Computed values

formula & symmetry & functional & electron effective mass [m_e] \\
\hline
KPd2(PO4)3 & #148 & DFT-r2SCAN & 3.80 \\
Cs2RbMg3H9 & #166 & DFT-r2SCAN & 0.41 \\
RaLa3Ni2O8 & #38 & r2SCAN+U & 0.42 \\
Na3CdSbSe4 & #14 & r2SCAN+rVV10 & 0.52 \\
Tl2CaO2 & R-3m & r2SCAN+rVV10 & 0.79 \\
Bi4Te5S & #8 & r2SCAN+rVV10 & 0.22 \\
Ruddlesden-Popper Rb3Cd2Cl7 & - & r2SCAN+rVV10 & 0.48 \\
Cs3KPo2 & P-4m2 & r2SCAN+rVV10 & 0.30 \\
KScCrBr6 & #15 & r2SCAN+U+rVV10 & 23.00 \\
Li2CrCl4 & #15 & r2SCAN+U & 2.50 \\
KTlBa2F8 & #10 & DFT-r2SCAN & 1.20 \\
In5GaF8 & #82 & DFT-r2SCAN & 0.65 \\
Tl5AtF8 & #82 & DFT-r2SCAN & 1.50 \\
Ba4GaSbO8 & Cmmm & DFT-r2SCAN & 0.45 \\
AgGeBO4 & #82 & DFT-r2SCAN & 0.41 \\
Cs3MoReO8 & #160 & DFT-r2SCAN & 26.00 \\
Li2AlB5O10 & #14 & DFT-r2SCAN & 0.63 \\
Na3AlSe3 & #14 & r2SCAN+rVV10 & 0.26 \\
SrAlH4I & #12 & DFT-r2SCAN & 0.66 \\
CrTiAsO6 & #163 & r2SCAN+U & 3.40 \\
BeSe & P-3m1 & r2SCAN+rVV10 & 0.46 \\
C9H10F6O5 & #4 & r2SCAN+rVV10 & 11.00 \\
PtSe & #84 & DFT-r2SCAN & 0.48 \\
CaMnTeO6 & P312 & r2SCAN+U & 6.90 \\
Ti2(PO4)2(SeO4) & #9 & DFT-r2SCAN & 6.90 \\
ZnCl2 & #122 & r2SCAN+rVV10 & 0.44 \\
AgBiSnS4 & Imma & r2SCAN+rVV10 & 0.31 \\
Sr2ScGaS5 & Cmc21 & DFT-r2SCAN & 0.68 \\
Ga5As3S3 & #25 & DFT-r2SCAN & 0.17 \\
KAgSO4 & #173 & DFT-r2SCAN & 0.61 \\
C17H17NO5 & #2 & r2SCAN+rVV10 & 5.90 \\
orthorhombic NaClO4 & #63 & DFT-r2SCAN & 0.62 \\